We ran r²SCAN on Bi6MoO12 (R-3, #148) (remark: without LO-TO splitting) and found that its highest-frequency Γ mode without LO–TO splitting is 771 cm⁻¹.
When Li2CeBr6 (P-31m, #162) is calculated with r2SCAN+rVV10 (remark: without LO-TO splitting), the highest-frequency Γ mode without LO–TO splitting is 256 cm⁻¹.